First-principles data

We ran r2SCAN on the Mn-N pair (Mn on Cu's site and interstitial N) in CuAl2 in I4/mcm (θ phase structure, 96-site supercell) and found that its distance between the manganese and nitrogen atoms in the most energetically favorable arrangement found is 3.87 Å.